crystal	system	theory	Bader charge of F (ground state) [e]	Bader charge of F (with the core hole, counting its charge) [e]	adsorbate's gain of Bader electrons with the core hole (which overstates the charge transfer)
bare (100) face of TiN	F atom (bonded to Si, and to Ti of the surface; one of 2 alike) of intact adsorbed SiF2, coverage 0.86 × 10¹⁴ cm⁻²	r²SCAN on r²SCAN+rVV10 geometries	-0.87	-0.11	0.46